AlB2-type scandium diboride; r2SCAN; superconducting temperature at other mu star (0.10): 0.48 K; superconducting temperature at other mu star (0.16): 0.00 K
magnesium gallate (MgGa₂O₄) [R3m, No. 160]; r2SCAN; strongest Raman line: 685 cm-1; strongest Raman line percent of area: 29; strongest Raman line efficiency: 17 ×10⁻⁹ per cm per sr; total Raman efficiency: 59 ×10⁻⁹ per cm per sr; mean electronic permittivity: 3.56
neodymium oxyhydride (NdHO) [P4/nmm, No. 129], temperature: 300 K; r2SCAN; frequency below which heat is carried (50%): 59 cm-1; frequency below which heat is carried (90%): 130 cm-1
ordered Mg₀.₂₅Zn₀.₇₅O [Cm, No. 8]; r2SCAN; highest mode slope: 5.2 cm-1/GPa; highest mode Gruneisen parameter: 1.34; least Gruneisen parameter of modes from 50 cm-1: -1.1; bulk modulus: 143 GPa